First-principles data

At the r²SCAN level, a substitutional molybdenum impurity at the tantalum site (Mo_Ta) in TaVN (P3m1) (site fraction 1/9) shows a substitution energy E_sub of 1.0 eV.
At the GGA-PBEsol level, Sb substituting for Se in Cd2SnSe4 (I-42m) (1 in 20) shows a substitution energy E_sub of 1.7 eV.
According to r2SCAN+SOC, a substitutional cadmium impurity at the zinc site (CdZn) in Y2ZnAl (Amm2) (site fraction 1/6) (remark: doubtful: it includes the strain energy of another functional's geometry) has a substitution energy E_sub of 0.1 eV.
According to WC, a substitutional zirconium impurity at the niobium site (ZrNb) (site 4 of 4) in MgNb4O10 (P1) (site fraction 1/8) (remark: doubtful: it includes the strain energy of another functional's geometry) has a substitution energy E_sub of -2.1 eV.